Calculated properties

Calculations on monoclinic Co4NiPt (C2) with r2SCAN yield an energy of formation of -0.03 eV/atom.

With r2SCAN, we obtain for LaMnCuGe2 (P4/nmm) an energy of formation of -0.62 eV/atom.

Calculations on cubic Ca3YMg4 (Im-3m) (no spin) with PBE yield an energy of formation of -0.09 eV/atom.

Calculations on orthorhombic Sr2PN3 (Cmce) with HSE06 yield an energy of formation of -1.05 eV/atom.

With r2SCAN, we obtain for Heusler LiNi2Sn an energy of formation of -0.22 eV/atom.

With r2SCAN, we obtain for monoclinic Sr2Cr2N5 (C2/c) an energy of formation of -0.89 eV/atom.

Calculations on Pb6Te5I2 (C2/m) with r2SCAN+rVV10 yield an energy of formation of -0.53 eV/atom.

Calculations on monoclinic Na4(CO3)F2 (C2) with r2SCAN yield an energy of formation of -2.26 eV/atom.

With HSEsol, we obtain for hexagonal SrThTe2 (P6_3/mmc) an energy of formation of -1.57 eV/atom.

With r2SCAN+rVV10, we obtain for AsF5 (P63/mmc) an energy of formation of -2.25 eV/atom.

With r2SCAN, we obtain for trigonal U3CS (P3m1) an energy of formation of -0.60 eV/atom.

Calculations on tetragonal ordered K0.5Li0.5BeAs (P4mm) with r2SCAN yield an energy of formation of -0.53 eV/atom.

Calculations on hexagonal Ba2SrI6 (P-6) with r2SCAN+rVV10 yield an energy of formation of -2.03 eV/atom.

Calculations on rhombohedral VO (R3m) with r2SCAN+U yield an energy of formation of -2.07 eV/atom. In experiments on VO (Fm-3m), the formation enthalpy is -432 kJ/mol (298 K).

Calculations on tetragonal Be2PtS3 (P-4m2) with r2SCAN yield an energy of formation of -0.98 eV/atom.

Calculations on SbOF (Pca21) with HSE06+D3 yield an energy of formation of -1.72 eV/atom.